Simulation summary

## wurtzite AlN, aluminum-site germanium paired with aluminum-site germanium, charge 0
DFT (r2SCAN) results
remark: such values missed their lab check, which had only other elements
defect-induced change in the 2p binding energy of one aluminum atom 2.7 Å from the center of the defect (initial-state model, relative to the perfect crystal): 0.20 eV
defect-induced change in the 2p binding energy of one aluminum atom 3.4 Å from the center of the defect (initial-state model, relative to the perfect crystal): 0.27 eV
defect-induced change in the 2p binding energy of one aluminum atom 3.5 Å from the center of the defect (initial-state model, relative to the perfect crystal): 0.06 eV
defect-induced change in the 2p binding energy of one aluminum atom 3.6 Å from the center of the defect (initial-state model, relative to the perfect crystal): -0.04 eV
initial-state ΔE<sub>B</sub>(Al 2p) w.r.t. perfect crystal (avg. of 2 atoms at r = 4.1 Å from defect center, lower-valued of 2 site types at this r): 0.03 eV
initial-state Al 2p core-level binding energy shift relative to the pristine crystal for an atom 4.1 Å from the defect center (higher value of 2 inequivalent site types at that distance): 0.27 eV